compound & case & method & remark & result \\
\hline
amorphous In-Zn oxide (In:Zn = 2:1) & O atom (bonded to 3 In and 1 Zn; 2.95 Å from the defect) at an O vacancy (charge 0; the missing O was bonded to 3 In and 1 Zn; nearest metals In at 1.6 Å, In at 2.1 Å, In at 2.4 Å, Zn at 2.7 Å and In at 3.7 Å) & HSE06 on r²SCAN geometries & such values missed their lab check; a learned potential made the glass; it may ionize in a larger cell & C_Q (e²qQ/h) of ¹⁷O -1.32 MHz \\
amorphous gallium-zinc oxide (2:1 Ga:Zn) & O atom (bonded to 2 Ga and 1 Zn; 3.99 Å from the defect) at interstitial H (charge -1; as a hydroxyl; nearest metals Ga at 2.4 Å, Zn at 2.6 Å, Zn at 2.7 Å, Zn at 3.1 Å and Ga at 3.2 Å) & r2SCAN & such values missed their lab check; a learned potential made the glass; metals trap two of the electrons & C_Q (e²qQ/h) of ¹⁷O 4.60 MHz; quadrupolar asymmetry 0.30 \\
amorphous indium-zinc oxide (1:1 In:Zn) & O atom (neighbours Zn at 1.94 Å (which has 4 O), Zn at 2.08 Å (4 O), Zn at 2.09 Å (4 O), In at 2.18 Å (5 O); 2.6 Å from the defect) at interstitial H (charge -1; as H on metal; nearest metals Zn at 1.7 Å, Zn at 1.8 Å, Zn at 2.8 Å, Zn at 3.1 Å and In at 3.5 Å) & HSE06 on r²SCAN geometries & such values missed their lab check; a learned potential made the glass; usually not the lowest form at this charge & C_Q (e²qQ/h) of ¹⁷O 3.24 MHz; quadrupolar asymmetry 0.74 \\
non-crystalline Ga2O3 & O atom (bonded to 3 Ga; 3.15 Å from the defect) at an O vacancy holding one H (charge +1; as H on metal; the missing O was bonded to 3 Ga; nearest metals Ga at 1.9 Å, Ga at 2.2 Å, Ga at 2.2 Å, Ga at 3.2 Å and Ga at 3.4 Å) & LAK on r²SCAN geometries & such values missed their lab check; a learned potential made the glass & C_Q (e²qQ/h) of ¹⁷O 5.61 MHz \\
amorphous In-Ga oxide (In:Ga = 2:1) & O atom (bonded to 3 In and 1 Ga; 2.67 Å from the defect) at an O vacancy holding one H (charge +1; as H on metal; the missing O was bonded to 4 In; nearest metals In at 2.2 Å, In at 2.2 Å, In at 2.4 Å, In at 2.6 Å and In at 3.6 Å) & r2SCAN & such values missed their lab check; a learned potential made the glass & C_Q (e²qQ/h) of ¹⁷O 2.93 MHz; quadrupolar asymmetry 0.77 \\
amorphous In-Ga-Zn oxide (In:Ga:Zn = 2:1:2) & O atom (bonded to 1 In and 3 Zn; to 2 In and 1 Zn without the defect; 2.48 Å from the defect) at an O vacancy with one H 3.5 Å away (charge -1; as H on metal; the missing O was bonded to 2 In and 1 Zn; the metals nearest to the vacant site are In at 1.6 Å, Zn at 1.7 Å, Zn at 1.8 Å, In at 3.6 Å and Zn at 4.0 Å) & HSE06 on r²SCAN geometries & such values missed their lab check; a learned potential made the glass; metals trap two of the electrons, and in HSE06 such forms are almost never as stable as charge +1 & C_Q (e²qQ/h) of ¹⁷O 4.09 MHz \\
amorphous 4:1:1 indium-gallium-zinc oxide & O atom (bonded to 3 In and 1 Zn at 2.01 to 2.20 Å), quenched, defect-free, sample ID 5 & LAK on r²SCAN geometries & such values missed their lab check; a learned potential made the glass; the sign means little, as η is near 1 & C_Q (e²qQ/h) of ¹⁷O -1.74 MHz \\
amorphous indium-zinc oxide (1:2 In:Zn) & O atom (bonded to 1 In and 3 Zn at 1.90 to 2.24 Å), quenched, defect-free, sample ID 7 & LAK on r²SCAN geometries & such values missed their lab check; a learned potential made the glass & C_Q (e²qQ/h) of ¹⁷O 3.45 MHz \\
amorphous 2:3:1 indium-gallium-zinc oxide & O atom (bonded to 1 In and 2 Ga; 3.47 Å from the defect) at interstitial H (charge -1; as a hydroxyl; nearest metals Ga at 2.6 Å, Ga at 2.6 Å, Ga at 2.8 Å, Ga at 3.4 Å and Zn at 3.4 Å) & r2SCAN & such values missed their lab check; a learned potential made the glass; it may ionize in a larger cell; metals trap two of the electrons, and in HSE06 such forms are almost never as stable as charge +1 & C_Q (e²qQ/h) of ¹⁷O 5.12 MHz; quadrupolar asymmetry 0.63 \\
amorphous indium-gallium oxide (1:5 In:Ga) & O atom (neighbours Ga at 1.86 Å (which has 5 O), Ga at 1.89 Å (3 O), In at 2.11 Å (5 O); 2.44 Å from the defect) at an O vacancy (charge 0; the missing O was bonded to 3 Ga; nearest metals Ga at 1.4 Å, Ga at 1.6 Å, Ga at 2.8 Å, Ga at 3.2 Å and Ga at 3.4 Å) & LAK on r²SCAN geometries & such values missed their lab check; a learned potential made the glass & C_Q (e²qQ/h) of ¹⁷O 5.46 MHz; quadrupolar asymmetry 0.15 \\
amorphous In-Ga oxide (In:Ga = 3:1) & O atom (bonded to 2 In and 1 Ga; 3.78 Å from the defect) at an O vacancy holding two H (charge +2; as one H on metal and a hydroxyl; the missing O was bonded to 4 In; nearest metals In at 2.2 Å, In at 2.2 Å, In at 2.2 Å, In at 2.7 Å and In at 3.8 Å) & r2SCAN & such values missed their lab check; a learned potential made the glass & C_Q (e²qQ/h) of ¹⁷O 5.39 MHz; quadrupolar asymmetry 0.61 \\
amorphous gallium-zinc oxide (1:5 Ga:Zn) & O atom (bonded to 4 Zn at 1.95 to 2.06 Å) (the higher in coupling of 2 such), quenched, defect-free, sample ID 6 & LAK on r²SCAN geometries & such values missed their lab check; a learned potential made the glass & C_Q (e²qQ/h) of ¹⁷O 2.53 MHz \\
amorphous 2:1:3 indium-gallium-zinc oxide & O atom (bonded to 2 In and 1 Ga at 1.91 to 2.41 Å), quenched, defect-free, sample ID 5 & r²SCAN with semicore states & such values missed their lab check; a learned potential made the glass & C_Q (e²qQ/h) of ¹⁷O 5.77 MHz \\
low-density amorphous InGaZnO4 (5.24 g/cm³) & O atom (bonded to 1 Ga and 2 Zn; 3.24 Å from the defect) at an O vacancy with one H 3.1 Å away (charge -1; as H on metal; the missing O was bonded to 1 In, 2 Ga and 1 Zn; the metals nearest to the vacant site are Zn at 1.6 Å, In at 2.0 Å, Ga at 2.3 Å, In at 3.2 Å and Ga at 3.4 Å) & LAK on r²SCAN geometries & such values missed their lab check; a learned potential made the glass; it may ionize in a larger cell; metals trap two of the electrons, and in HSE06 such forms are almost never as stable as charge +1 & C_Q (e²qQ/h) of ¹⁷O 3.63 MHz \\
amorphous 3:2:1 indium-gallium-zinc oxide & O atom (bonded to 4 In; 3.46 Å from the defect) at interstitial H (charge +1; as a hydroxyl; nearest metals In at 2.6 Å, In at 2.7 Å, In at 2.7 Å, Ga at 2.8 Å and In at 3.0 Å) & HSE06 on r²SCAN geometries & such values missed their lab check; a learned potential made the glass & C_Q (e²qQ/h) of ¹⁷O 3.05 MHz \\
amorphous indium-gallium oxide (1:2 In:Ga) & O atom (bonded to 3 Ga; 3.99 Å from the defect) at an O vacancy (charge 0; the missing O was bonded to 3 In and 1 Ga; nearest metals In at 1.7 Å, Ga at 2.1 Å, In at 2.3 Å, In at 2.4 Å and Ga at 3.0 Å) & r2SCAN & such values missed their lab check; a learned potential made the glass & C_Q (e²qQ/h) of ¹⁷O 5.07 MHz; quadrupolar asymmetry 0.13 \\